Computed values

## TiSi2O6 (#21), Ga on the Ti site, 1 of 4 replaced
PBE results
net spin moment of the cell: 1 μB
largest spin moment on one atom: 0.112 μB

## Mn2AlB2 MAB phase (Cmmm), Co substituting for Mn, 1 in 10
r2SCAN results
remark: doubtful
density of states within about 0.4 eV of the Fermi level: 0.366 states/eV per atom
spin polarisation near the Fermi level: 24.21 %
net spin moment of the cell: 4.596 μB
largest spin moment on one atom: 1.355 μB

## Au2Ag (#71), (010) slab, slab thickness = 4.1 Å
PBEsol results
work function: 5.19 eV

## wurtzite ZnTe, neutral Zn on the Te site, supercell size: 36 atoms
PBEsol results
mean outward shift of the defect site's first shell of neighbours: -0.086 Å
largest shift of a host atom: 0.105 Å